Simulation summary

[r²SCAN] Ac2Sn2O7 (Fd-3m): energy of formation = -2.76 eV per atom
[r²SCAN] Eu2HfN3 (P-3m1): energy of formation = -1.54 eV per atom
[r2SCANh] SrLa3Cr2Ru2O12 (P1): energy of formation = -2.74 eV per atom
[r²SCAN] UReB4 (Pbam): energy of formation = -0.58 eV per atom
[HSEsol] ThZrO4 (P2/c): energy of formation = -3.86 eV per atom
[r2SCAN+rVV10] Zn3BeS4 (Pmn21): energy of formation = -1.03 eV per atom
[r2SCAN+rVV10] Ta11Pd20Hg8 (Imm2): energy of formation = -0.33 eV per atom
[r²SCAN] Na2NiGa6Al20O41 (Cm): energy of formation = -2.92 eV per atom
[r²SCAN] Sc9V6C14 (C2/m): energy of formation = -0.64 eV per atom
[r²SCAN] Mo3Co2AsN (Fd-3m): energy of formation = -0.25 eV per atom
[r²SCAN] CsTi2As2O (P4/mmm): energy of formation = -1.55 eV per atom
[r²SCAN] Sc2ZrN3 (I4/mmm): energy of formation = -2.14 eV per atom